Simulation summary

monoclinic PtCo5Ir2Ru2 (space group C2/m, No. 12) by r²SCAN → electronic density of states near the Fermi level (within about 0.4 eV) 1.081 states/eV per atom, spin polarisation of the electronic states near the Fermi level -27.87 %, maximum spin magnetic moment on a single atom 2.032 Bohr magnetons
tetragonal PdAsO4 (space group I41md, No. 109), As-site Sn, substituted fraction x = 1/6 by r²SCAN+SOC → electronic density of states near the Fermi level (within about 0.4 eV) 0.297 states/eV per atom
monoclinic VTi3Ge4Si4 (space group C2, No. 5), neutral vacancy on the Ge sublattice (next to 3 Ge, 2 Si, 2 Ti and 3 V), 36 atoms per supercell by HSE12 → electronic density of states near the Fermi level (within about 0.4 eV) 0.289 states/eV per atom
orthorhombic BiMoO4 (space group Pnc2, No. 30), neutral antisite Bi on the Mo sublattice, 24 atoms per supercell by HSE → electronic density of states near the Fermi level (within about 0.4 eV) 0.097 states/eV per atom, spin polarisation of the electronic states near the Fermi level 88.37 %, cell spin magnetic moment 1 Bohr magnetons, maximum spin magnetic moment on a single atom 0.259 Bohr magnetons
Cu3Au-type Ni3Pt, Pt-site Al, substituted fraction x = 1/8 by GGA-PBEsol → electronic density of states near the Fermi level (within about 0.4 eV) 1.469 states/eV per atom, spin polarisation of the electronic states near the Fermi level -48.64 %, cell spin magnetic moment 16.7 Bohr magnetons, maximum spin magnetic moment on a single atom 0.648 Bohr magnetons
NiAs-type TiSe, Ti-site Nb, substituted fraction x = 1/18 by AM05 → electronic density of states near the Fermi level (within about 0.4 eV) 0.699 states/eV per atom
cubic PbSnTi6 (space group F4132, No. 210) by GGA-PBEsol → electronic density of states near the Fermi level (within about 0.4 eV) 1.406 states/eV per atom
rhombohedral Ni3ZrS3 (space group R-3, No. 148) by vdW-DF → electronic density of states near the Fermi level (within about 0.4 eV) 0.750 states/eV per atom, spin polarisation of the electronic states near the Fermi level -10.13 %, maximum spin magnetic moment on a single atom 0.237 Bohr magnetons
rhombohedral HfSrP2 (space group R3m, No. 160), P-site Sb (6-fold site), substituted fraction x = 1/14 by r²SCAN+SOC → electronic density of states near the Fermi level (within about 0.4 eV) 0.145 states/eV per atom
tetragonal Zn4AgBa2Ge3 (space group P-4m2, No. 115) by GGA-PBEsol → electronic density of states near the Fermi level (within about 0.4 eV) 0.342 states/eV per atom
monoclinic Pd9SrBa2 (space group C2/m, No. 12) by rev-vdW-DF2 → electronic density of states near the Fermi level (within about 0.4 eV) 0.690 states/eV per atom
tetragonal BiCa2As (space group P4/mmm, No. 123) by GGA-PBEsol → electronic density of states near the Fermi level (within about 0.4 eV) 0.415 states/eV per atom
hexagonal ZrHf5N6 (space group P-6, No. 174) by GGA-PBEsol → electronic density of states near the Fermi level (within about 0.4 eV) 0.540 states/eV per atom, mixing enthalpy with respect to P-62m ZrN and P-62m HfN 6.536 meV per atom
hexagonal Fe5Si3 (space group P63/mcm, No. 193), Fe-site Nb (8-fold site), substituted fraction x = 1/20 by EV93 → electronic density of states near the Fermi level (within about 0.4 eV) 0.815 states/eV per atom, spin polarisation of the electronic states near the Fermi level -46.32 %, cell spin magnetic moment 32.81 Bohr magnetons, maximum spin magnetic moment on a single atom 2.173 Bohr magnetons
Sn2S3Te (space group P3m1), neutral S vacancy (site 4 of 6), 48-atom cell by HSE06+D3(BJ) → electronic density of states near the Fermi level (within about 0.4 eV) 0.155 states/eV per atom
tetragonal Bi2Pd9Pt (space group P4/mmm, No. 123) by HSE → electronic density of states near the Fermi level (within about 0.4 eV) 0.518 states/eV per atom